compound  symmetry  system  theory  remark  result
bare Pnma-NiSi(010) (shortest cell edge along b)  -  C atom (bonded to O and Co, and to Ni of the surface) of intact adsorbed Co(CO)3(NO), adsorbate coverage of 0.89 per nm²  PBEsol ΔSCF on r2SCAN+rVV10 geometries  not checked against measurements; the thin slab distorts; the surface is metastable, as it has a lower form; partly dissociated, with a bond stretched by over 18%; a bond of the surface opens  core-level C 1s binding-energy shift (relative to C bonded to O and Co in gaseous Co(CO)3(NO), after adding the adsorbate-free surface's work function) -3.09 eV
monoclinic hafnium oxide  No. 14  silicon–nitrogen defect pair (Si$_\text{Hf}$–N$_\text{i}$), charge -1, at a 4-fold site of O, C1 symmetry, local vibrational mode: the highest of 4, mainly a stretch of O-N  r2SCAN  its lab check passed, but had no case like this  isotope shift of the harmonic wavenumber (³⁰Si in place of ²⁸Si at the defect's Si) -0.9 cm-1; isotope shift of the harmonic wavenumber (¹⁵N in place of ¹⁴N at the defect's N) -13.7 cm-1; isotope shift of the harmonic wavenumber (¹⁸O in place of ¹⁶O at an O 1.45 Å from the defect's N) -25.2 cm-1
an antiparallel bilayer of HfSe2 on GaSe sliding from AbbA BaC to AbbA CbA stacking  -  sites lettered from the bottom, anions in capitals, strained to a common lattice  rev-vdW-DF2  not checked against measurements  lattice constant 3.759 Å; change in the electrostatic potential step (vacuum above minus below) -37.5 mV; switchable 2D polarization (half the magnitude of the change in the vertical dipole per area) 0.166 pC/m
HfI4 adsorbed on amorphous SiO2 with 2.1 OSiMe3 and 2.1 OH per nm²  -  coverage 0.69 per nm², intact  ωB97M-V//r2SCAN+rVV10  not checked against measurements; distant slab atoms move, so it may depend on the cell's size; one small patch, and a learned potential made the glass; the surface is metastable, as it has a lower form  adsorption energy (negative if bound) -1.66 eV